Computed values

The band of the symmetric Si-C stretch of CH3 bonded to Si (mixed with the bend of NH bonded to two Si; one mode per cell) at the reacting site after the step N-H* + SiMe3(NMe2) → N-SiMe3* + HNMe2 on NH2-functionalized (101) face of α-cristobalite SiO2 (4.9 groups/nm²) (computational cell 1.6 nm² in area) was studied in r2SCAN+rVV10 (remark: one of several forms of this termination; the product may have lower forms; less sure, as it couples to atoms that were held), where its share of the assigned vibration in the band equals 56 %. Within r2SCAN+rVV10, the band of the antisymmetric Hf-O stretch of O bonded to three Hf (mixed with the bend of OH bonded to three Hf; skeletal bend at Hf bonded to three Cl and three O; the 2nd highest in wavenumber of 3 such; one mode per cell) at the reacting site after the step O-H* + HfCl4 → O-HfCl3* + HCl on hydroxylated m-HfO2(001) with 7.6 bridging OH/nm² (computational cell 1.1 nm² in area) (remark: the product may have lower forms; less sure, as it couples to atoms that were held) is found to have a share of the assigned vibration in the band of 29 %.